Task: estimate the PBEsol result for the S_Se defect in Sr3SeTe2 in C2/m (1/5 substitution).
Answer: substitutional energy -0.1 eV

Q: What does r²SCAN give for Cu3AgCd2Si2Te8 in C2?
A: The conduction-band effective mass is 0.09 m₀.

Task: estimate the HSE06 result for RbLiTeCl6 in P312.
Answer: computed VBM–CBM gap 3.9 eV

Task: estimate the LDA result for the (110) surface plane of ZnMoO4 (zinc molybdate) in P2/c (7.2 Å thick) (remark: doubtful: it includes the strain energy of another functional's geometry).
Answer: surface formation energy 0.9 J/m^2

Task: estimate the HSE06 result for Ca6Sn2NF in Fm-3m.
Answer: photon energy at which the absorption coefficient reaches 10 μm⁻¹ 1.379 eV, reflectance (589 nm) 34.51 %, refractive index at a wavelength of 589 nm 3.482, imaginary refractive index (589 nm) 1.087, refractive index at a wavelength of 193 nm 1.020 and imaginary refractive index (193 nm) 1.547

Q: What does r2SCAN+rVV10 give for the Pt_Co defect in CoNi2Zn in I4/mmm (1/8 substitution) (remark: doubtful)?
A: The net magnetic moment of the simulation cell (spin only) is 20.9 μ_B.

Q: What does PBEsol give for a neutral O vacancy (site 4 of 4) in Ba3Fe2SnO9 in P4/mmm (30-atom cell)?
A: The density of states within about 0.4 eV of the Fermi energy is 0.204 states/eV per atom, the spin polarization ratio near the Fermi energy is -58.11 %, the net magnetic moment of the simulation cell (spin only) is 16.93 μ_B and the maximum local spin moment is 3.349 μ_B.

Task: estimate the PBEsol+D3 result for the NaAgC2 (110) surface in P4/mmm (15.8 Å thick).
Answer: EA 3.9 eV

Q: What does HSE06 give for the Ga_Ni^{×} defect in UNiGa5 in P4/mmm (28-atom supercell) (remark: not the ground state; doubtful)?
A: The net magnetic moment of the simulation cell (spin only) is 9.922 μ_B.

Task: estimate the rVV10 result for the S_Se defect (site 2 of 4) in 6R-tantalum diselenide (1/16 substitution).
Answer: density of states within about 0.4 eV of the Fermi energy 0.551 states/eV per atom

Q: What does WC give for HfZr3Pd2 in P4mm (remark: doubtful: it includes the strain energy of another functional's geometry)?
A: The E_form is -0.5 eV per atom.

Task: estimate the r²SCAN result for the P_Te defect (site 2 of 2) in Y3SnTe2 in C2/c (1/12 substitution).
Answer: length of lattice vector a 7.573 Å, b-axis lattice constant 13.10 Å, c 7.566 Å, doped-site bond distance d_avg, averaged over the 6 nearest neighbours 2.904 Å and volume change per atom -1.258 %

Q: What does HSE06 give for the (010) surface of MgZn4Se4Te in Imm2 (6.1 Å film)?
A: The EA is 3.4 eV.

Task: estimate the PBEsol result for LaY3Co2In2 in Cm.
Answer: mean atomic volume 24 Å3/atom

Q: What does TM give for CaLa2Cu3 in P4/mmm (remark: doubtful: it includes the strain energy of another functional's geometry)?
A: The E_form is 0.0 eV per atom.

Q: What does PBEsol give for the As_V defect in WV2O6 in P42/mnm (1/8 substitution) (remark: doubtful: the cell isn't fully relaxed)?
A: The substitutional energy is 3.9 eV.

Q: What does mBEEF give for NaLiMgCoF6 in R3 (remark: doubtful: the cell isn't fully relaxed)?
A: The E_form is -3.0 eV per atom.

Q: What does N12 give for the (010) surface of orthorhombic-I HfO2 in Pbca (10.0 Å film)?
A: The VBM depth below vacuum is 7.0 eV.

Q: What does HSE06 give for the FeCo5 (110) surface in P4/mmm (5.2 Å thick) (remark: doubtful: the cells may be in different spin or electronic states, so their differences needn't come from the stated change)?
A: The density of states within about 0.2 eV of the Fermi energy is 0.288 states/eV per atom, the spin polarization ratio near the Fermi energy is -17.13 % and the maximum local spin moment is 3.343 μ_B.

Q: What does sX-LDA give for the (110) surface of LiI in Fm-3m (6.3 Å film)?
A: The computed VBM–CBM gap is 3.6 eV.
In the lab, bulk LiI (Fm-3m) shows a band gap of 6.0 eV.

Q: What does HSE06 give for the (100) surface of ZrPd5Ag2 in I4/mmm (10.1 Å film) (remark: doubtful: it includes the strain energy of another functional's geometry)?
A: The surface formation energy is 1.4 J/m^2.

Task: estimate the r²SCAN result for Hf4CrN5 in R-3m.
Answer: length of lattice vector a 3.168 Å and c 38.10 Å

Task: estimate the PBEsol result for the TiNb4Mo5 (110) surface in P4/mmm (6.8 Å thick).
Answer: surface formation energy 2.8 J/m^2

Task: estimate the r²SCAN result for Mn2Fe3 in C2/m.
Answer: total magnetic moment per atom 1.8 μB/atom

Q: What does r²SCAN give for the Ti5Ni6Al (001) surface in Immm (6.0 Å thick)?
A: The surface formation energy is 1.9 J/m^2.

Q: What does HSE06 give for the (110) surface of PdAgZn2 in P4/mmm (4.0 Å film)?
A: The computed VBM–CBM gap is 0.0 eV.

Task: estimate the r2SCAN+D3(BJ) result for a nanosheet of ZrSnS3Se in Cm (layer count 1) (remark: doubtful).
Answer: VBM depth below vacuum 6.6 eV

Q: What does LDA give for the Ag3In (10-10) surface in P63/mmc (10.2 Å thick)?
A: The vacuum work function is 4.6 eV.

Task: estimate the PBEsol result for the Ag_Pd defect in B2 ScPd (Ag doping level: 3.12%).
Answer: density of states within about 0.4 eV of the Fermi energy 0.729 states/eV per atom

Task: estimate the r²SCAN result for the MnP-type zirconium monotelluride (110) surface (10.0 Å thick).
Answer: density of states within about 0.2 eV of the Fermi energy 0.675 states/eV per atom

Task: estimate the HSE06 result for the In_Hg defect in FrLiHgS2 in I-4m2 (In doping level: 11.1%) (remark: doubtful: the k-mesh, or the interpolation on it, may be too coarse).
Answer: computed max. energy gap near E_F 1.750 eV, net magnetic moment of the simulation cell (spin only) 1 μ_B and maximum local spin moment 0.034 μ_B

Task: estimate the BEEF-vdW result for Zn substituting for Ge in V6IrGe in Pm-3 (1 in 4).
Answer: substitutional energy 1.1 eV